Calculated properties

optB88-vdW//rev-vdW-DF2 gives an adlayer of SiH on Si/Ti-terminated C54-TiSi2(131) (axes a < b < c) (1.11 nm² cell) (remark: not checked against measurements; at best metastable in rev-vdW-DF2) an adsorbate formation energy averaged over the layer, 10.9 nm⁻², with chemical potentials set by SiH4(g) and H2(g) of -0.39 eV.

r2SCAN+rVV10 predicts that an F atom (in a molecule with no bond to the surface; bonded to Cl; one of 2 alike) of intact adsorbed ClF3 on amorphous Al2O3 with a surface fluorine density of 7.2 nm⁻² (adsorption density 0.90 nm⁻²) (remark: one small patch, and a learned potential made the glass; the surface is metastable, as it has a lower form; partly dissociated, with a bond stretched by over 18%; a bond of the surface opens) has an internuclear distance of the fluorine-chlorine bond of 1.62 Å and a vertical distance above the highest heavy atom of the adsorbate-free surface of 1.2 Å.

r2SCAN+rVV10 gives polar orthorhombic (Pca21) HfO2 with Sc on 12.5% of the cation sites and compensating vacancies on 3.12% of the O sites ((111) film at -2% biaxial strain, one quasi-random Hf28Sc4O62 cell) an average Bader charge of Sc of 2.12 e, an average Bader charge of Hf of 2.72 e and an average Bader charge of O of -1.36 e.

HSE06 gives the complex formed by a vacancy on the Ga sublattice and Si at the Ga position in wurtzite gallium(III) nitride (space group P6_3mc) (q = 0, S = 1, approximate C1 symmetry) (remark: the ground state is unsure) a total gallium spin population of -0.03 electrons, a total nitrogen spin population of 2.02 electrons and a total silicon spin population of 0.00 electrons.

PBE0-D3(BJ)//ωB97X-D3(BJ) predicts that the gas-phase dissociative electron attachment e⁻ + HfCl3(SMe) → HfCl3⁻ + SMe (remark: not checked against measurements) has a thermodynamic threshold (T = 0 K) of 2.62 eV.

HISS predicts that Re at the Zr position in m-zirconium dioxide (overall spin moment 0 μB when the defect charge is +3, 1 μB when it is +2) (remark: such values missed their lab check) has a lattice relaxation energy in charge state +3, starting from the relaxed structure of charge state +2 of 0.95 eV, a Huang–Rhys factor in charge state +3, starting from the geometry of charge state +2 of 18, an effective phonon energy ħΩ in charge state +3, along the +3/+2 configuration coordinate of 45 meV, a lattice relaxation energy in charge state +2, starting from the relaxed structure of charge state +3 of 1.03 eV, a Huang–Rhys factor in charge state +2, starting from the geometry of charge state +3 of 20 and an effective phonon energy ħΩ in charge state +2, along the +3/+2 configuration coordinate of 45 meV.

r2SCAN gives a free-standing 1.77 nm thick (110) film of Ir (space group Fm-3m) (13 atomic layers, 300 K, current along [1-10]) (remark: not checked against measurements) a ballistic conductance per unit width for a Fermi level shift of -0.2 eV of 33.9 G₀/nm, a ballistic conductance per unit width for a Fermi level shift of -0.1 eV of 33.5 G₀/nm, a ballistic conductance per unit width for a Fermi level shift of +0.1 eV of 34.8 G₀/nm and a ballistic conductance per unit width for a Fermi level shift of +0.2 eV of 36.5 G₀/nm.

rev-vdW-DF2//r2SCAN+rVV10 gives adsorbed HI on hydroxylated anatase-TiO2(001), 4.7 terminal OH/nm² (not dissociated, surface concentration 0.78E14 cm-2) (remark: not checked against measurements; the real surface's reconstruction is left out; at best metastable, as a reacted form is lower in r2SCAN+rVV10) an adsorption energy (negative if bound) of -0.34 eV.

PBEsol + Landauer transport gives Ag at the Σ3(112)[1-10] symmetric tilt GB in fcc Cu (substitutional at Cu site, 1.6 solute atoms/nm²) (remark: the same calculation in r2SCAN missed its lab check on pure metals' clean boundaries; may not be converged) a solute-induced increase in specific grain boundary resistance of 0.020 fΩ m², an AR of 0.124 fΩ m², a mean reflection coefficient for electrons of 12.3 % and a specific Landauer conductance (per unit area) of 0.9895 ×10¹⁵ S/m².

rev-vdW-DF2 gives MoOBr2* dissociation to MoOBr* + Br* over the hexagonal MoSi2(10-11) surface with Si termination (remark: this method puts whole depositions too far uphill; the surface itself rearranges) a reaction energy with each species adsorbed separately of -0.08 eV.

r2SCAN-D4//ωB97X-D3(BJ) predicts that ion-pair production in the gas phase (e + InCl2Br → InCl2⁺ + Br⁻ + e) (remark: not checked against measurements) has a thermodynamic threshold (T = 0 K) of 8.06 eV.

transition-state theory on HSE06-D3(BJ)//r2SCAN+rVV10 predicts that the reaction O-H* + Ru(EtCp)2 → O-Ru(EtCp)* + EtCpH (Ru(EtCp)2 = bis(ethylcyclopentadienyl)ruthenium) at a full inhibitor layer of (dimethylamino)trimethylsilane (bound by SiMe3(NMe2) + H* → SiC3H9* + C2H7N; 3.9 per nm²), less one molecule per cell, on a-Ta2O5 with a surface OH coverage of 4.7 per nm² (10 Pa gas pressure, 1.27 nm² cell) (remark: not checked against measurements; crowded by its periodic images; one patch of a glass that a learned potential made; the slab has a lower form; with estimated vibrations) has an Arrhenius activation energy for reaction from the adsorbed state (250 °C) of 2.82 eV and a log10 of the forward rate constant from the adsorbed state (s⁻¹) at 250 °C of -15.1.

r2SCAN + dilute-defect thermodynamics with r2SCAN vibrations predicts that antisite Si on the Y sublattice in YSi (yttrium monosilicide) (space group Cmcm) (lowest-energy configuration found) (remark: not checked against measurements; uses lower magnetic states in which it wasn't relaxed) has a log10 of the equilibrium defect concentration per lattice site at 400 °C in the stoichiometric crystal of -18.8, a log10 of the equilibrium defect concentration per lattice site at 400 °C with 0.2 at.% excess Si of -2.9 and a log10 of the equilibrium defect concentration per lattice site at 400 °C with 0.2 at.% excess Y of -43.9.

PBEsol predicts that polar orthorhombic (Pca21) ZrO2 with Ce on 3.12% of the cation sites (stress-free, one quasi-random Zr31CeO64 cell, uniform polarization reversal with the polar and spacer layers swapping roles) (remark: the same calculation in r2SCAN+rVV10 missed its lab check; real films switch at far lower fields) has a forward intrinsic coercive field (maximum-slope estimate from the switching path) of 9.5 MV/cm and a theoretical intrinsic coercivity from the steepest slope of the polarization-reversal path, backward of 9.7 MV/cm.

Measurements on ZrB2 (P6/mmm) find a formation enthalpy of -308.78 kJ/mol. optB86b-vdW on r2SCAN geometries gives ZrB2 (zirconium diboride) (space group P6/mmm) a formation energy per atom of -1.05 eV per atom.

r2SCAN+rVV10 gives the reaction Hf(NO3)4 → HfN4O12* (with its ring open) at a full inhibitor layer of acetic acid (bound by AcOH → C2H3O2* + ½ H2; 7.4 per nm²) on bare W(110) (1.48 nm² cell) (remark: an unconfirmed saddle; its electronic state is in doubt; other bonds change too; the inhibitors move aside, over an unknown barrier) a transition-state N–O distance (reacting atoms) of 1.43 Å, a transition-state N–W distance (reacting atoms) of 2.74 Å and a transition-state O–W distance (reacting atoms) of 2.19 Å.